DFT results

Compound & Symmetry & Functional & Result \\
\hline
monoclinic LiO$_6$Pu$_2$Rb$_3$ & C2/m & r2SCAN+U & O 2p orbital occupancy per atom 4.9; centre of gravity of the occupied O 2p states with respect to the top of the valence band -2.62 eV \\
monoclinic Bi$_2$Pd$_3$Sb$_2$ & C2/m & r2SCAN & magnitude of the Sb quadrupole coupling constant 79.2 MHz; highest ν$_{NQR}$(Sb) 23.3 MHz \\